Computed values

DFT-PBE gives silicon dioxide (P3_121) (under 5 GPa pressure) a computed VBM–CBM gap of 5.92 eV. As measured, SiO2 (quartz, P3121) at ambient pressure has a band gap of 9.0 eV (approximate).

DFT (r2SCAN) predicts that dicobalt germanide (P6_3/mmc) (under 6 GPa pressure) has a computed VBM–CBM gap of 0.00 eV. Measurements on Co2Ge (hexagonal, P63/mmc) at ambient pressure find a band gap of 0 eV (metallic, no gap).

r2SCAN+D3(BJ) gives HfSnS4 (P3m1) a computed VBM–CBM gap of 1.51 eV.

HSE06@PBE gives Ruddlesden-Popper ZrSr2O4 (-2.4% [001] uniaxial strain) a computed VBM–CBM gap of 4.98 eV.